First-principles data

At the MS-B86bl level, AlPbO3 in P-31m (remark: doubtful: the gap is so narrow that the bands may be inverted) shows a conduction-band effective mass of 0.08 m_0.

According to MS-B86bl, In3Sn in Pmmn has a cell volume per atom of 26.7 Å³/atom.